Simulation summary

Within r²SCAN, a Ga atom (bonded to 5 O; to 6 O without the defect; 3.88 Å from the defect) at interstitial H (charge -1; as a hydroxyl; nearest metals Ga at 2.4 Å, Zn at 2.7 Å, Ga at 2.9 Å, In at 3.1 Å and In at 3.2 Å) in amorphous 1:3:2 indium-gallium-zinc oxide (remark: not checked against measurements; a learned potential made the glass; metals trap two of the electrons, and in HSE06 such forms are almost never as stable as charge +1; includes a lasting rearrangement of the glass; without the cell's charged background, about 0.2 eV higher per unit of positive charge; with the core hole its sign may differ) is found to have an initial-state Ga 1s binding-energy shift (relative to its element's mean in the defect-free film) of 0.24 eV and an initial-state Ga 1s binding-energy shift (relative to the same atom without the defect) of 0.20 eV. Within r²SCAN, a Ga atom (bonded to 4 O; 3.71 Å from the defect) at an O vacancy holding two H (charge 0; as two H on metals; the missing O was bonded to 1 In and 2 Ga; nearest metals Ga at 2.1 Å, Ga at 2.4 Å, In at 2.5 Å, Ga at 2.9 Å and Ga at 3.3 Å) in amorphous 1:4:1 indium-gallium-zinc oxide (remark: not checked against measurements; a learned potential made the glass; with the core hole its sign may differ) is found to have an initial-state Ga 1s binding-energy shift (relative to its element's mean in the defect-free film) of 0.14 eV and an initial-state Ga 1s binding-energy shift (relative to the same atom without the defect) of -0.10 eV. A Ga atom (bonded to 4 O; to 5 O without the defect; 3.31 Å from the defect) at an O vacancy holding one H (charge +1; as H on metal; the missing O was bonded to 1 In, 1 Ga and 2 Zn; nearest metals Zn at 1.7 Å, Zn at 1.8 Å, Ga at 2.1 Å, In at 3.0 Å and Zn at 3.2 Å) in amorphous InGaZnO4 (cooled at 3 K/ps) was studied in r²SCAN (remark: not checked against measurements; a learned potential made the glass; includes a lasting rearrangement of the glass; without the cell's charged background, about 0.2 eV higher per unit of positive charge; with the core hole its sign may differ), where its initial-state Ga 1s binding-energy shift (relative to its element's mean in the defect-free film) equals -0.18 eV and its initial-state Ga 1s binding-energy shift (relative to the same atom without the defect) equals -0.21 eV. A Ga atom (bonded to 4 O; 3.45 Å from the defect) at interstitial H (charge -1; as H on metal; nearest metals Zn at 1.6 Å, Zn at 1.7 Å, Ga at 2.3 Å, Zn at 2.8 Å and In at 3.1 Å) in amorphous 1:3:6 indium-gallium-zinc oxide was studied in r²SCAN (remark: not checked against measurements; a learned potential made the glass; usually not the lowest form at this charge; without the cell's charged background, about 0.2 eV higher per unit of positive charge; with the core hole its sign may differ), where its initial-state Ga 1s binding-energy shift (relative to its element's mean in the defect-free film) equals 0.29 eV and its initial-state Ga 1s binding-energy shift (relative to the same atom without the defect) equals -0.08 eV.